{"compound": "(100) face of bare copper", "system": "ordered monolayer of the sulfonic acid C6H6O3S (R-SO3H → RSO3* + ½ H2, R = phenyl), coverage 4.51 molecules nm⁻², 2 per surface cell", "method": "rev-vdW-DF2", "number of adsorbate–surface bonds averaged over the molecules [per molecule]": 3, "mean molecule–substrate oxygen–copper bond distance [Å]": 2.13}
{"compound": "bare Ta(110)", "system": "ordered monolayer of the phosphonic acid C7H9O3P (R-PO(OH)2 → RPO3H* + ½ H2, R = benzyl), 4.35 molecules per nm², 2 per cell", "method": "rev-vdW-DF2", "number of adsorbate–surface bonds averaged over the molecules [per molecule]": 3, "mean molecule–substrate oxygen–tantalum bond distance [Å]": 2.25}
{"compound": "bare (1-102) surface of α-Al2O3", "system": "ordered monolayer of the thiol C6H6S (R-SH → RS* + H*, R = phenyl, H* on a surface anion), coverage 4.11 molecules nm⁻², 2 per surface cell", "method": "rev-vdW-DF2", "number of adsorbate–surface bonds averaged over the molecules [per molecule]": 1, "mean molecule–substrate sulfur–aluminum bond distance [Å]": 2.33}
{"compound": "bare anatase TiO2(101) slab", "system": "ordered monolayer of C6H6O (R-OH → RO* + H*, R = phenyl, H* on a surface anion), coverage 5.17 molecules nm⁻², 2 per surface cell", "method": "rev-vdW-DF2", "number of adsorbate–surface bonds averaged over the molecules [per molecule]": 1, "mean molecule–substrate oxygen–titanium bond distance [Å]": 1.85}